{"compound": "NbWNi₂B₂", "space_group": "Pmc2₁", "method": "PBE", "density [g/cm³]": 10.71, "decomposition energy (negative if stable) [meV per atom]": 9, "cohesive energy [eV/atom]": 6.72, "DOS at the Fermi level [per eV per atom]": 0.52}